Simulation summary

1. CH₂NCCH* → CH₂NCC* + H* on Ni/Si-terminated NiSi(111): r²SCAN+rVV10//rev-vdW-DF2 (remark: not checked against measurements) ΔrE for separately adsorbed species 0.30 eV
2. *CHCHCHCCHO → *CHCHCHCCO + *H over Cu(111): optB88-vdW//rev-vdW-DF2 (remark: not checked against measurements) ΔrE for separately adsorbed species 0.55 eV
3. a-Al₂O₃ (7.2 OH/nm²), reaction [C2H5O]* + Ru(tmm)(CO)3 → [C2H5O]Ru(tmm)(CO)2* + CO (Ru(tmm)(CO)3 = tricarbonyl(trimethylenemethane)ruthenium) at a full inhibitor layer of ethanol (bound by EtOH + OH* → C2H5O* + H2O; 5.4 per nm²), less one molecule per cell,, 1.11 nm² cell: r²SCAN+rVV10 (remark: not checked against measurements; one patch of a glass that a learned potential made; the separated products may be too high; the slab has a lower form) reaction energy between isolated reactants and isolated products 1.22 eV
4. dissociation of MoF₆* into MoF₅* and F* on Si-terminated hexagonal MoSi₂(101̄1): optB88-vdW//rev-vdW-DF2 (remark: this method puts whole depositions too far uphill; the surface itself rearranges) ΔrE for separately adsorbed species -0.80 eV
5. the reaction Al(CH3CH(CH2)CH3)2* + TiI4* → Al(CH3CH(CH2)CH3)2I* + TiI3* on Al-terminated γ-TiAl(110): RPBE//rev-vdW-DF2 (remark: this method puts whole depositions too far uphill; may include the slab's own magnetism; an adsorbed state has a lower form, perhaps behind a barrier) ΔrE for separately adsorbed species -0.91 eV
6. cyclo[C(C)CCHCHCHCH](ads) → CCHCHCHCHCC(ads) on Ru(101̄5): rev-vdW-DF2 (remark: not checked against measurements) ΔrE for separately adsorbed species 0.28 eV
7. the reaction MoO(PhMe)* → MoO* + PhMe* on Mo(110): r²SCAN+rVV10//rev-vdW-DF2 (remark: this method puts whole depositions too far uphill) ΔrE for separately adsorbed species 0.33 eV
8. Si(100)-(2×1):H with one H per dimer atom, reaction Si-H* + Ru(cymene)(chd) → Si-Ru(chd)(cymene·H)* (Ru(cymene)(chd) = (1,3-cyclohexadiene)(p-cymene)ruthenium), 1.18 nm² cell: optB88-vdW//r²SCAN+rVV10 (remark: not checked against measurements; the product is barely a minimum) reaction energy with the products still adsorbed, referenced to the separated reactants 0.16 eV
9. a-SiO₂ (4.1 OH/nm²), reaction O-H* + Ru(chd)(CO)3 → O-Ru(CO)3(chd·H)* (Ru(chd)(CO)3 = tricarbonyl(1,3-cyclohexadiene)ruthenium) at a full inhibitor layer of bis(dimethylamino)dimethylsilane (bound by SiMe2(NMe2)2 + H* → SiC4H12N* + C2H7N; 2.1 per nm²), less one molecule per cell,, 1.45 nm² cell: HSE06-D3(BJ)//r²SCAN+rVV10 (remark: not checked against measurements; one patch of a glass that a learned potential made; the reference layer relaxed to a lower form; the slab has a lower form) reaction energy with the products still adsorbed, referenced to the separated reactants -0.06 eV
10. CHNH* → CH* + NH* on Rh(111): RPBE//rev-vdW-DF2 (remark: not checked against measurements) ΔrE for separately adsorbed species -0.57 eV
11. otherwise hydrogen-terminated Si(110) surface, reaction F* + H* → HF(g) (recombinative desorption) at two bonded surface atoms (Si-F and Ge-H), 1.25 nm² cell: RPBE//r²SCAN+rVV10 (remark: not checked against measurements) reaction energy to the separated products 2.26 eV, reaction energy (to the adsorbed products, before desorption) 2.28 eV, desorption energy of the gaseous byproduct -0.03 eV
12. CH₃NH₂* → CH₂NH₂* + H* on Al/Ni-terminated NiAl(110): rev-vdW-DF2 (remark: not checked against measurements) ΔrE for separately adsorbed species 0.62 eV
13. uncovered Al(111) surface, reaction MoO2Cl2 → MoOCl2* + O* (dissociative adsorption), 1.10 nm² cell: rev-vdW-DF2//r²SCAN+rVV10 (remark: not checked against measurements) reaction energy for the lowest-energy site found, from separated reactants to product -3.63 eV
14. CHCCHCHC* → CCHCHC* + CH* on W(110): optB88-vdW//rev-vdW-DF2 (remark: not checked against measurements) ΔrE for separately adsorbed species -0.33 eV
15. CH₂C(O)CHC(CH₂)O* → CH₂C(O)CHCO* + CH₂* on Ni(111): rev-vdW-DF2 (remark: not checked against measurements) ΔrE for separately adsorbed species 0.37 eV
16. reaction Al(CH3)2(Cp)* → Al(CH3)2* + (Cp)* on Al/Rh-terminated RhAl(110): RPBE//rev-vdW-DF2 (remark: this method puts whole depositions too far uphill) ΔrE for separately adsorbed species -0.16 eV
17. decomposition of surface-bound Ti(CH₃)Cl₂ to surface-bound TiCl₂ and CH₃ on aluminum-terminated Al₃Ti(110): rev-vdW-DF2 (remark: this method puts whole depositions too far uphill) ΔrE for separately adsorbed species 0.28 eV
18. Cu₂O(100) slab with 5.6 bridge-bonded OH per nm² (native Cu oxide model), reaction C6H6N* + H2O → aniline + OH* at a full inhibitor layer of aniline (bound by aniline + OH* → C6H6N* + H2O; 4.2 per nm²), 1.43 nm² cell: optB88-vdW//r²SCAN+rVV10 (remark: r2SCAN+rVV10 missed its lab check on layers' densities and losses; the gaseous product is hardly bound there) reaction energy with the products still adsorbed, referenced to the separated reactants 0.77 eV
19. silicon (amorphous, hydrogenated, 10 at.% H, cell formula H₁₂Si₁₀₈), reaction Si-Si + H2 → Si-H + H-Si of one molecule with one Si-Si bond, at one 2.36 Å bond picked as typical, with the attacked Si bonded to 4 Si, and the leaving Si to 4 Si at angles of 88°, 102° and 111° to the bond: r²SCAN on r²SCAN+rVV10 geometries (remark: the same calculation in r2SCAN+rVV10 missed its lab check on reaction energies; a learned potential made the glass; other bonds change too; some cells of the glass have a lower form) reaction energy relative to the gas-phase molecule and the pristine glass (negative = exothermic) 1.06 eV
20. amorphous Si₃N₄ surface with 4.3 NH₂ nm⁻² and 4.3 NH nm⁻², reaction N-H* + Si2H6 → N-SiH3* + SiH4, 1.16 nm² cell: HSE06-D3(BJ)//r²SCAN+rVV10 (remark: not checked against measurements; its edge-sharing tetrahedra may be unusually reactive; one patch of a glass that a learned potential made; the slab has a lower form) reaction energy with the products still adsorbed, referenced to the separated reactants -1.04 eV, reaction energy between isolated reactants and isolated products -0.74 eV, desorption energy E_des of the gas-phase product 0.30 eV
21. reaction Ti(CH3)2Cp2* + H* → Ti(CH3)2(Cp)* + CpH* on Si-terminated C54-TiSi2(111): RPBE//rev-vdW-DF2 (remark: this method puts whole depositions too far uphill) ΔrE for separately adsorbed species 0.47 eV
22. bare TiN(100), reaction aniline → C6H6N* + H* (by C-H scission, on the surface's metal atoms), 1.16 nm² cell: r²SCAN+rVV10 (remark: not checked against measurements) ΔEr for forming the adsorbed products from the non-interacting reactants, with the surface annealed -0.55 eV
23. clean (0001) surface of cobalt, reaction MoCl5 → MoCl4* + Cl* at a full inhibitor layer of (dimethylamino)trimethylsilane (bound by SiMe3(NMe2) → SiC5H14N* + ½ H2; 2.0 per nm²), 1.47 nm² cell: rev-vdW-DF2//r²SCAN+rVV10 (remark: not checked against measurements; the inhibitors move aside, over an unknown barrier) reaction energy with the products still adsorbed, referenced to the separated reactants -3.72 eV
24. SiI₂OCH(CH₂N(CH₃)₂)(CH₃)* → SiIOCH(CH₂N(CH₃)₂)(CH₃)* + I* on the Ni-terminated δ-Ni₂Si(100) surface (b < a < c): rev-vdW-DF2 (remark: not checked against measurements) ΔrE for separately adsorbed species -0.48 eV